Simulation summary

compound  space group  functional  remark  E_form [eV/atom]
CoNiSe2  P-3m1  MACE-MPA-0 (machine-learned potential)  -  -0.19
Y2PTe2S  P-3m1  DFT (PBEsol)  -  -1.01
WRu3O8  P2/m  DFT-LDA  -  -1.74
HfNb3O8  Immm  DFT (PBE)  doubtful: it includes the strain energy of another functional's geometry  -2.71
Cu5NiSn2  Amm2  WC  doubtful: it includes the strain energy of another functional's geometry  -0.06
CoV2  Fm-3m  DFT (PBEsol)  -  0.37
BaRu2Bi2  I4/mmm  r2SCAN meta-GGA  doubtful: it includes the strain energy of another functional's geometry  -0.16
Hf5NbC3N3  P3m1  DFT (PBEsol)  doubtful: it includes the strain energy of another functional's geometry  -1.41